First-principles data

Al substituting for Si at the (111) twin boundary in MnP-type NiSi (most stable site, one solute atom per 1.14 nm²) was studied in r2SCAN meta-GGA, where its closest Al-Ni separation at the solute atom equals 2.38 Å, its closest Al-Si separation at the solute atom equals 2.64 Å, its Bader charge of the aluminum solute equals 1.96 e and its atomic volume of the Al solute (Voronoi) equals 13.3 Å³.